Formula  Space group  System  Method  Remark  Result  lab value
SnGeSi6  P2221  2 + 2 superlattice  revPBE0  -  computed energy band gap 1.63 eV  -
La2AgPb  Fm-3m, cubic  -  PET-MAD-S 1.6 (machine-learned potential)  -  atomic volume 30.4 Å3/atom  -
CsNiS2  R-3m, rhombohedral  -  SOGGA  -  net magnetization 0.25 μ_B/atom  -
Heusler Co2MnSi  Fm-3m, cubic  -  GGA-PBEsol  -  density of states within about 0.4 eV of the Fermi energy 0.386 states/eV per atom; DOS spin polarization near EF 58.91 %; max. atomic spin moment ms 2.935 μB  ordered moment 3.6 μB (L21, for Mn)
SnSb  Pmna  4 + 4 superlattice  rSCAN  -  density of states within about 0.4 eV of the Fermi energy 0.463 states/eV per atom  -
Sc3TiNiPt  P4/mmm, tetragonal  periodic 1/1 multilayer  MACE-MPA-0 (machine-learned potential)  -  heat of formation -0.53 eV/atom  -
Cu2AuGaSe2S2  Fmm2, orthorhombic  periodic 1/1 multilayer  HSE  doubtful: it includes the strain energy of another functional's geometry  heat of formation -0.27 eV/atom  -
Mn2C  I4/mcm, tetragonal  -  GGA-PBEsol  -  net magnetization 0.19 μ_B/atom  -